DFT results

Cs2AgAuBr2Cl4 (No. 69) by optB88-vdW => energy of mixing from Cs2AgAuCl6 and Cs2AgAuBr6 in the I4/mmm structure 4.642 meV/atom